cubic TiCrIrZn (F-43m) by DFT-PBEsol -> density of states within about 0.2 eV of the Fermi level 0.263 states/eV per atom, mean Fermi velocity 2.259 10⁵ m/s, spin polarisation near the Fermi level -68.83 %, shear modulus (Hill average) 92.58 GPa, Young's modulus (Hill average) 239.9 GPa, elastic constant C11 268.2 GPa
Sn2Se3Te (P3m1) by rev-vdW-DF2 -> density of states within about 0.2 eV of the Fermi level 0.523 states/eV per atom
orthorhombic InCu₅Sn₂ (Pmm2) by mBEEF -> density of states within about 0.2 eV of the Fermi level 0.283 states/eV per atom
rhombohedral HfTaCr₂C₄ (R-3m) by HLE17 -> density of states within about 0.2 eV of the Fermi level 0.327 states/eV per atom, spin polarisation near the Fermi level 54.35 %, largest spin moment on one atom 2.697 μB
Ba2Au3In4Ga (P-4m2), -1.5% biaxial strain in the (100) plane by r²SCAN-L -> density of states within about 0.2 eV of the Fermi level 0.531 states/eV per atom
Y2Pt2In (P4/mbm), +3% biaxial strain in the (001) plane by DFT-PBEsol (remark: doubtful) -> density of states within about 0.2 eV of the Fermi level 0.476 states/eV per atom
tetragonal Ca₂Au₃As₄ (P4mm) by PBEsol+SOC -> density of states within about 0.2 eV of the Fermi level 0.449 states/eV per atom
Ta5VCr2 (I4/mmm) by hybrid DFT (HSE06) -> density of states within about 0.2 eV of the Fermi level 0.890 states/eV per atom
tetragonal Pd₃Zn₂In (P4/mmm) by r²SCAN-L -> density of states within about 0.2 eV of the Fermi level 0.376 states/eV per atom
tetragonal CaPd₂SiP (I4mm), +0.5% uniaxial strain along [100] by DFT-PBEsol -> density of states within about 0.2 eV of the Fermi level 0.447 states/eV per atom, energy relative to the unstrained cell 0.169 meV/atom, uniaxial stress, positive in tension 0.665 GPa
monoclinic FePtNi₄ (C2/m), +5.4% shear strain between [001] and [010] by BEEF-vdW -> density of states within about 0.2 eV of the Fermi level 0.814 states/eV per atom, spin polarisation near the Fermi level -60.43 %, largest spin moment on one atom 2.850 μB
orthorhombic Pt₂Pd₃Ni₃ (Pmmm) by DFT (LDA) -> density of states within about 0.2 eV of the Fermi level 1.679 states/eV per atom, spin polarisation near the Fermi level -49.48 %, largest spin moment on one atom 0.701 μB